initially bare HfN(100), after adsorbing 1.2 F per nm², 0.81 nm² cell | r²SCAN+rVV10 (remark: from a provisional projection) | mean ICOHP per F–Hf bond, added F with 1 Hf neighbours -6.76 eV | ICOBI-derived mean bond order of F–Hf bonds formed by added F having 1 Hf in the first coordination shell 0.77